First-principles data

When a neutral gold-site vacancy (VAu) (site 3 of 3) in strontium magnesium gold germanide (Sr$_{2}$MgAu$_{4}$Ge$_{3}$) [P-4m2, No. 115] (30-atom supercell, elemental reference states) is calculated with N12 (remark: doubtful: it includes the strain energy of another functional's geometry), the E$_{f}$ is 1.34 eV.